* BeCd3S2Se2 (P3m1), neutral S vacancy (next to 4 Cd), 32-atom cell: r2SCAN meta-GGA mean outward displacement of first-shell atoms from the defect site -0.360 angstrom, largest displacement of a host atom 0.616 angstrom
* B20 manganese silicide (P2₁3, #198): r2SCAN meta-GGA (remark: doubtful: it includes the strain energy of another functional's geometry) formation energy from the elements -0.30 eV per atom [expt.: formation enthalpy = -14.48 kcal/mol, or -0.314 eV/atom (298 K)]